Calculated properties

r2SCAN run on hexagonal Al₂BaPd₃ [P6/mmm] finished: mean Bader basin volume (Ba) = 24.6 Å³, mean Bader basin volume (Pd) = 24.3 Å³, mean Bader basin volume (Al) = 9.2 Å³
r2SCAN+U+rVV10 run on monoclinic Br₂H₆N₂Ni [C2/m] finished: hole mass (along c) = 1.6 m_e, hole mass (along b) = 4.1 m_e, hole mass (along a) = 50 m_e